DFT results

Q: What does DFT (r2SCAN) give for He(i) in Ti2InN MAX phase?
A: The total magnetic moment of the cell with one extra He atom relative to the pristine cell is 0.32 μ_B.